First-principles data

We ran HSE06 on K3H2F (I4/mmm) and found that its bulk modulus is 19 GPa.
We ran SOGGA on V2H (C222) and found that its bulk modulus is 204 GPa. Measurements on VH0.5 (alloy) find a bulk modulus of 193.5 GPa (298 K, DAC XRD compression).
We ran r²SCAN on GaN3Sc2 (#11) and found that its bulk modulus is 215 GPa.
When BaO6SeW (#143) is calculated with GGA-PBEsol, the bulk modulus is 51 GPa.